Computed values

Compound & Space group & System & Functional & Result \\
\hline
ZrTiPd & P4/nmm & +0.8% biaxial strain in the (001) plane & hybrid DFT (HSE06) & density of states within about 0.2 eV of the Fermi level 0.549 states/eV per atom; energy relative to the unstrained cell 0.942 meV/atom; mean in-plane stress, positive in tension 1.115 GPa \\
Fe4TiSi3 & P4/mmm & - & DFT (PBEsol) & density of states within about 0.2 eV of the Fermi level 0.252 states/eV per atom; shear modulus (Hill average) 154.6 GPa; Young's modulus (Hill average) 386.6 GPa; elastic constant C11 457.9 GPa; elastic constant C12 164.4 GPa; elastic constant C13 151.4 GPa \\